Simulation summary

Formula	Space group	System	Functional	Remark	Result
a-SiO2 with an OH site density of 4.1 sites/nm²	-	inhibitor layer of isopropanol (bound by iPrOH → C3H7O* + H*, opening a bond of the surface), supercell area of 1.45 nm²	r2SCAN+rVV10	this method missed its lab check on layers' densities and losses; one more molecule would fit; one patch of a glass that a learned potential made; sensitive to the site; the slab has a lower form; this layer may not form	reaction energy per added molecule (from 0.7 to 1.4 per nm²) -1.21 eV; reaction energy per added molecule (from 1.4 to 2.1 per nm²) -0.44 eV
melt-quenched amorphous InGaZnO4 (quench rate 3 K/ps)	-	O atom (bonded to 3 In and 1 Ga; 3.52 Å from the defect) at interstitial H (charge -1; as a hydroxyl; nearest metals Zn at 2.4 Å, Ga at 2.5 Å, In at 2.6 Å, In at 2.7 Å and Zn at 3.0 Å)	LAK on r2SCAN geometries	such values missed their lab check; a learned potential made the glass; it may ionize in a larger cell; metals trap two of the electrons, and in HSE06 such forms are almost never as stable as charge +1; includes a lasting rearrangement of the glass	quadrupole coupling C_Q of ¹⁷O -2.77 MHz
clean TiN(100)	-	reaction MoOCl4 → MoOCl3* + Cl* at a full inhibitor layer of aniline (bound by aniline → C6H6N* + ½ H2; 4.5 per nm²), supercell area of 1.78 nm²	rev-vdW-DF2//r2SCAN+rVV10	not checked against measurements; an unconfirmed saddle; its electronic state is in doubt; the adsorbed precursor is ionized, so this holds only at about one per cell; the top may be a constrained point on the way into the layer	activation barrier (from the adsorbed state) 1.18 eV
NiSi2	Fm-3m	indium substitutional on silicon (In_{Si})	RPBE	not checked against measurements	relaxation volume 9.7 Å³; slope of the formation energy with tensile biaxial strain in the (001) plane -49 meV/%; slope of the formation energy with tensile strain under uniaxial stress along [100] -14 meV/%
Si(001)-2×1 with all other surface sites capped by H	-	band of the antisymmetric As-H stretch of AsH2 bonded to Ge (one mode per cell) at the reacting site after the step AsH3(g) → AsH2* + H* (at the two atoms of one dimer (bare Ge and bare Ge)), simulation cell of 2.4 nm²	rev-vdW-DF2	the product may have lower forms	mean length of the stretching bonds 1.538 Å
Cl-transfer step from adsorbed Mo(CH3)Cl to the Mo(110) surface, Mo(CH3)Cl* → Mo(CH3)* + Cl*	-	-	RPBE//rev-vdW-DF2	an earlier saddle may be higher	activation barrier from the adsorbed reactant 0.47 eV
MAX-phase GaNb2C	-	r²SCAN geometry	HSE06 hybrid DFT	-	mean Fermi velocity 6.61 ×10⁵ m/s
In-doped Ge (Fd-3m, 8.1×10²⁰ cm⁻³, 1.85 at.% substitutional In)	-	periodic neutral impurities, r2SCAN lattice of the undoped host, spin-orbit coupling neglected, conduction band minimum taken at the L point	HSE06 on r2SCAN geometries	not checked against measurements; the band edge that is followed isn't the host's outermost in this method	theoretical band gap of the undoped host 0.752 eV